Simulation summary

Calculations on Ta2GaC MAX phase (P63/mmc) with anisotropic Eliashberg theory in PBEsol yield a superconducting critical temperature T_c (anisotropic Migdal–Eliashberg) of 0.3 K.
Calculations on CaYMg2 (Fm-3m) with anisotropic Eliashberg theory in PBEsol yield a superconducting critical temperature T_c (anisotropic Migdal–Eliashberg) of 0.0 K.
Calculations on BeLaSi3Th (Imm2, #44) with anisotropic Eliashberg theory in PBEsol yield a superconducting critical temperature T_c (anisotropic Migdal–Eliashberg) of 0.0 K.
Calculations on OsPb2Zr6 (P-62m, #189) with anisotropic Eliashberg theory in PBEsol yield a superconducting critical temperature T_c (anisotropic Migdal–Eliashberg) of 7.6 K.